DFT (LDA) predicts that Pd2GaSb in P-6m2, hexagonal has an enthalpy of formation of -0.47 eV atom⁻¹.
r²SCAN+D4 predicts that LiOH in P4/nmm, tetragonal has a m_e* of 0.69 m0.
In the lab, Sc2O3 (Ia-3) shows a thermal conductivity of 16.5 W/(m K) (undoped). Boltzmann equation in r²SCAN predicts that Gd2S3-type Sc2O3 has a r2SCAN BTE coherent share of κ_lat at 300 K of 21 %, a κ_l,avg at T = 300 K (r²SCAN) of 4.08 W/m·K, a lattice thermal conductivity anisotropy ratio κ_max/κ_min at 300 K (BTE, r2SCAN) of 2.70, a smallest principal value of the lattice thermal conductivity tensor at 300 K from the Boltzmann transport equation with r²SCAN of 2.36 W/m·K and an average relative linewidth ⟨Γ/ω⟩ at 300 K from the r2SCAN phonon Boltzmann equation of 3.5 %.
r²SCAN, from the Fermi surface gives Hg3AsF6 in Immm a mean free-carrier plasma frequency ω_pl of 3.60 eV.
Measurements on Li2TiO3 (β, monoclinic, C2/c) find a static permittivity of 22.2 (ceramic, microwave frequency, sintered at 1250 C, not fully dense (3.183 g/cm3)). DFT-r2SCAN gives Li2TiO3 in Imm2, orthorhombic a static k value of 48.7.
DFT-r2SCAN gives Sr2CdO2Cl2 in C2/m, monoclinic a static k value of 12.0.
DFT-r2SCAN predicts that RbBrO3 in R3m, rhombohedral has a volume of 18.0 A^3/atom.
r²SCAN+rVV10 predicts that Na3PO4 in Cmcm has a volume of 13.8 A^3/atom.
DFT-r2SCAN predicts that Fe2CuGe in F-43m, cubic has a D_calc of 8.38 g/cm^3, an energy above the lowest-energy combination of other phases of 124 meV atom⁻¹, a crystal binding energy relative to isolated atoms of 4.20 eV atom⁻¹ and a total density of states (TDOS) at E_F of 0.50 per eV per atom.
DFT-r2SCAN gives Cs4(N3)3Br in P4/mbm, tetragonal a D_calc of 3.58 g/cm^3, an energy above the lowest-energy combination of other phases of 1 meV atom⁻¹ and a crystal binding energy relative to isolated atoms of 3.82 eV atom⁻¹.
r²SCAN+rVV10 gives Ga4GeS4 in Cc an enthalpy of formation of -0.66 eV atom⁻¹.
r²SCAN+rVV10 predicts that KCuP2Se5 in P21/c, monoclinic has a m_e* of 1.61 m0.
DFT-r2SCAN predicts that BaAcAgO3 in Imm2, orthorhombic has a D_calc of 7.13 g/cm^3 and a crystal binding energy relative to isolated atoms of 5.21 eV atom⁻¹.
optB86b-vdW predicts that Bi2InAlSe5 in P3m1 has a calculated band-gap energy of 0.14 eV.
r²SCAN+rVV10 gives TaO2(OH)·H2O in Pc a D_calc of 5.81 g/cm^3 and a crystal binding energy relative to isolated atoms of 5.27 eV atom⁻¹.
r²SCAN+rVV10 gives Hg2SO4 in P2/c, monoclinic a maximum phonon frequency ω_max at the Gamma point (no NAC) of 1184 cm^-1, a dominant Raman peak position (120–400 cm⁻¹ window) of 148 cm^-1, a dS/dΩ of the strongest Raman line within 120–400 cm⁻¹ of 323.9 10⁻⁹ per cm and steradian, a Raman efficiency summed over all non-longitudinal modes between 120 and 400 cm⁻¹ of 693.1 10⁻⁹ per cm and steradian and an area of the dominant Raman band in the 120–400 cm⁻¹ window normalised to the whole-spectrum area of 27 %.
DFT-HSE06 predicts that Sc2Te3 in Fddd has an enthalpy of formation of -1.45 eV atom⁻¹.
GW (G0W0 from r²SCAN) predicts that BaNbO3F in Cmc21, orthorhombic (start: r²SCAN) has a calculated band-gap energy of 5.33 eV.
DFT-r2SCAN predicts that NbP2 in C2/m, monoclinic has an average 400–700 nm optical absorption per particle volume for a small spherical nanoparticle in water of 7.2 μm² per μm³.
DFT-r2SCAN predicts that Th2N2S in P-3m1, trigonal has a volume of 19.4 A^3/atom.
optB86b-vdW gives Hg4(BF4)F in P1, triclinic a calculated band-gap energy of 1.19 eV.
DFT-r2SCAN predicts that SrAgCd in Imm2, orthorhombic has a D_calc of 6.24 g/cm^3, an energy above the lowest-energy combination of other phases of 10 meV atom⁻¹, a crystal binding energy relative to isolated atoms of 2.24 eV atom⁻¹ and a total density of states (TDOS) at E_F of 0.57 per eV per atom.
DFT-r2SCAN predicts that Mg2PtSi in P63/mmc, hexagonal has an intrinsic resistivity at 300 K of 12.7 uOhm cm.
r²SCAN+rVV10 gives CaPb2Cl6 in Immm, orthorhombic a D_calc of 4.57 g/cm^3, an energy above the lowest-energy combination of other phases of 39 meV atom⁻¹ and a crystal binding energy relative to isolated atoms of 3.68 eV atom⁻¹.